Simulation summary

Calculations on Sr/W co-doped tetragonal ZrO2 (P42/nmc) with 3.12% Sr and 3.12% W on the cation sites (zero external stress, random alloy modelled by one Zr30SrWO64 SQS) with DFT-LDA (remark: not checked against measurements) yield a smallest pseudocubic lattice constant of 5.044 angstrom, an intermediate pseudocubic lattice constant of 5.061 angstrom and a largest pseudocubic lattice parameter of 5.118 angstrom.